crystal, symmetry, system, method, remark, result
InGaN2 (indium gallium nitride), "P3m1, No. 156", "(11-20) surface plane, 10.1 Å slab", AM05, -, EA 4.55 eV
Fe2CoNiB4, Pm, -, DFT (PBEsol), -, E_form -0.43 eV atom⁻¹
Ta4C5 (tantalum carbide), "I4/m, No. 87", "(001) surface plane, 4.4 Å slab", SevenNet-0 (machine-learned potential), -, surface energy σ 1.67 J/m2
P, -, "substitutional Sb in a sheet, biaxial strain ε_∥ = +0.8%, Sb doping level 6.25%", DFT (PBE), doubtful, IP 4.86 eV
LiMoC2 (lithium molybdenum carbide), "R-3m, No. 166", "(11-20) surface plane, 7.7 Å slab", DFT (LDA), -, work function 5.06 eV
PbF2 (lead fluoride), "Fm-3m, No. 225", "Sb at the Pb position, 1 of 8 replaced", mBJ, -, total spin magnetic moment of the cell 1 Bohr magnetons; highest spin moment of any atom 0.383 Bohr magnetons
HfTi5N6 (hafnium titanium nitride), "P-1, No. 2", -, DFT (PBE), -, electronic density of states near the Fermi level (within about 0.4 eV) 0.414 states/eV per atom
Be2CdZnTe3Se, Cm, "(010) surface, 6.2 Å film", DFT (PBEsol), -, IP 5.55 eV
HfZrO4 (hafnium zirconium oxide), "I-4m2, No. 119", "(100) surface plane, 8.0 Å slab", DFT (PBEsol), -, calculated bandgap energy 3.91 eV
Co2NiSi6 (cobalt nickel silicide), "I4/mmm, No. 139", -, DFT (PBE), -, volume per atom 12.9 Å³ per atom
HfTiSi4, F222, -, DFT (PBE), -, electronic density of states near the Fermi level (within about 0.2 eV) 0.338 states/eV per atom
(100)-oriented Ga3Al2AsSb4 surface, "Imm2, No. 44", 4.3 Å slab, DFT (r2SCAN), -, surface energy σ 0.50 J/m2
Ti2Mo2C3 (titanium molybdenum carbide), "R3m, No. 160", "neutral antisite Mo on the Ti sublattice (site 2 of 2), 28 atoms per supercell", DFT (PBEsol), -, electronic density of states near the Fermi level (within about 0.4 eV) 0.494 states/eV per atom
(11-20)-oriented HfSiC2 surface, "R3m, No. 160", 5.0 Å slab, DFT (r2SCAN), -, surface energy σ 1.94 J/m2
InAl2P3, Imm2, -, DFT (r2SCAN), -, E_form -0.62 eV atom⁻¹
Mg2CuAuF6 (magnesium copper gold fluoride), "Fm-3m, No. 225", -, PET-MAD-S 1.6 (machine-learned potential), -, E_form -2.47 eV atom⁻¹
Al2B3P5, "Cm, No. 8", -, PET-MAD-S 1.6 (machine-learned potential), -, E_form -0.36 eV atom⁻¹
Zn2SSe, P3m1, "(11-20) surface, 5.9 Å film", HSE06@PBE, -, calculated bandgap energy 3.45 eV
BaSrCd2As4O14, "P1, No. 1", -, DFT (PBEsol), doubtful, harmonic mean of the directional hole effective masses 2.388 mₑ
Co2Pt3Ni, C2/m, "(100) surface, 13.1 Å film", SevenNet-0 (machine-learned potential), -, surface energy σ 1.50 J/m2
Co3V2Si4 (cobalt vanadium silicide), "P-3m1, No. 164", -, LAK, -, electronic density of states near the Fermi level (within about 0.4 eV) 0.374 states/eV per atom
ZrTi3O8 (zirconium titanium oxide), "Pm, No. 6", "neutral Ti monovacancy (site 1 of 3), 24-atom supercell, referenced to the pure elements", DFT (PBEsol), -, formation enthalpy 13.91 eV
SrCaH4 (strontium calcium hydride), -, "(010) film, about 14 Å thick, orientation given in the ordered crystal's axes, with bromine in place of the outermost hydrogen", DFT (r2SCAN), -, EA 2.50 eV
YCl (yttrium chloride), "R-3m, No. 166", "sheet, 1L nanosheet", PBE+D3(BJ), -, electronic density of states near the Fermi level (within about 0.2 eV) 1.585 states/eV per atom
In2SeS, "R3m, No. 160", "sheet, 1L nanosheet", PET-OMat-S+D3(BJ) (machine-learned potential), -, energy of cleavage 0.30 J/m2
Al5InSb6, P31m, "(10-10) surface, 13.1 Å film", DFT (r2SCAN), -, EA 3.95 eV
InGa3Al2As4N2, "Cm, No. 8", -, DFT (PBE), -, mean separation ⟨d⟩ between nitrogen and its 4 closest neighbors 2.072 Å; mean separation ⟨d⟩ between arsenic and its 4 closest neighbors 2.492 Å
(100)-oriented SnSi2CGe2 surface, "Imm2, No. 44", 7.7 Å slab, rev-vdW-DF2, doubtful, electronic density of states near the Fermi level (within about 0.2 eV) 0.224 states/eV per atom
(100)-oriented monoclinic GaAlO3 surface, "C2/m, No. 12", 11.7 Å slab, DFT (PBEsol), -, surface energy σ 0.77 J/m2
PbCl2-type ThS2, Pnma, "(001) surface, 8.6 Å film", HSE03, -, calculated bandgap energy 3.67 eV
(001)-oriented β-TaNO surface, -, 5.1 Å slab, HSE06@PBE, -, EA 4.06 eV
(111)-oriented diamond-cubic Ge surface, -, H-terminated 9.8 Å slab, DFT (LDA), -, EA 3.38 eV